Simulation summary

| Formula | Symmetry | Functional | Result |
|---|---|---|---|
| cubic Os3La4 | I-43d | PBE | total magnetic moment per atom 0.00 μB per atom |
| orthorhombic InCoCl3 | Pnma | r²SCAN+U | maximum on-site magnetic moment 2.65 μB; μ0M 0.00 T; energy gain of the FM state over the most stable alternative spin configuration -70 meV per magnetic atom |
| cubic OsCoZr2 | Fm-3m | r2SCAN | heat of formation -0.49 eV atom⁻¹ |
| rhombohedral TaTlN2 | R-3m | HSE06+D3 | heat of formation -0.49 eV atom⁻¹ |